According to r²SCAN+rVV10, triclinic NbPrSrBaO6 [P-1] has a shear elastic modulus of 60 GPa and a modulus of elasticity of 157 GPa.